First-principles data

In5Ga2Sb7 (I-4m2) by PET-OMat-S (machine-learned potential) => V/N 35 Å³/atom
Sr2Zn2GeSn (P-6m2, #187) by PET-OMat-S (machine-learned potential) => V/N 27 Å³/atom